- P_In near the interface of pseudomorphic In$_{0.5}$Ga$_{0.5}$As on InP(001), 3.8 Å from interface 1 on the InP side, site with 4 P neighbors: HSE (remark: one site in one model; one charge is only metastable; this method missed its lab check; includes rebonding) vertical charge transition level above the In$_{0.5}$Ga$_{0.5}$As VBM (charge -1 → 0) 0.85 eV, Franck-Condon relaxation energy in charge state 0 after the vertical transition from -1 0.41 eV, offset ΔQ of the potential energy minima in the configuration coordinate diagram, 0/-1 10.4 amu^½ Å
- near-interface As vacancy at Al$_{2}$O$_{3}$ on cation-terminated In$_{0.5}$Ga$_{0.5}$As(001), depth 4.9 Å into In$_{0.5}$Ga$_{0.5}$As from interface 1 (top cation-terminated In$_{0.5}$Ga$_{0.5}$As(001)/Al$_{2}$O$_{3}$ interface), bonded to 2 Ga and 2 In: HSE (remark: one site in one model; a metastable level; not converged with the cell's size; this method missed its lab check) vertical charge transition level above the In$_{0.5}$Ga$_{0.5}$As VBM (charge +3 → +2) 0.57 eV, Franck-Condon relaxation energy in charge state +2 after the vertical transition from +3 0.53 eV, vertical charge transition level above the In$_{0.5}$Ga$_{0.5}$As VBM (charge +2 → +3) -0.53 eV, Franck-Condon relaxation energy in charge state +3 after the vertical transition from +2 0.56 eV, offset ΔQ of the potential energy minima in the configuration coordinate diagram, +3/+2 9.3 amu^½ Å